Computed values

| Crystal | Case | Method | Remark | Average reaction energy from zero to this coverage [eV] |
|---|---|---|---|---|
| initially clean Al(100) after adsorption of 9.4 O atoms per nm² | reaction H2O(g) → O(surface) + H2(g), 1.27 nm² supercell | r2SCAN+rVV10 | this method missed its lab check; a rebuilt layer, which a real surface needn't reach | -2.46 |